[r2SCAN+rVV10] Er3K4Te8Tm (space group R-3m): volume = 34.2 Å³/atom